Computed values

compound & space group & theory & calculated lowest direct bandgap [eV] \\
\hline
MgY2GeO6 & Pmc21, orthorhombic & hybrid DFT (HSE06) & 4.52 \\